Computed values

[RPBE] PtSnTe(1 0 0) surface (Pca21), slab: large: adsorption energy of O by RPBE = 1.48 eV, adsorption energy of CO by RPBE = -0.87 eV, adsorption energy of O less that of CO by RPBE = 2.35 eV
[r²SCAN+rVV10] NiSc7I12 (R-3): volume = 32.0 Å³ per atom
[HSE06] Li2PbTeO6 (R-3): calculated band gap = 2.48 eV
[r2SCAN] Ti4Co7Ge (P-3m1): density = 7.39 g/cm³, energy above competing phases = 81 meV/atom, cohesive energy = 4.93 eV/atom, states at Fermi level = 0.77 per eV per atom
[r²SCAN+rVV10] BiInS(1 0 0) surface (C2/m): ionization energy = 4.90 eV
[r2SCAN] Sr4Sb6O19 (I23): formation energy = -2.15 eV per atom
[r2SCAN] Ba3HfTi2N6 (P4/nmm): shear modulus = 47 GPa, Young's modulus = 122 GPa
[r2SCAN] SrSi4O9 (P321): magnetic moment = 0.00 μB per atom